Crystal	Space group	Theory	States at Fermi level with spin-orbit coupling [per eV per atom]
MnPt₅Ga	P4/mmm, No. 123	DFT (r2SCAN)	0.73